compound	system	theory	remark	d_O–O [Å]	highest harmonic wavenumber of the defect with the host atoms frozen [1/cm]	mean atoms-in-molecules (AIM) charge of that oxygen [e]
an interstitial O2 molecule in amorphous Ga-Zn oxide (Ga:Zn = 2:1)	charge -1, as a superoxide ion, with O bonded to Zn at 2.01 Å, Ga at 2.16 Å, and O bonded to no metal	DFT-r2SCAN	a learned potential made the glass	1.345	1088	-0.41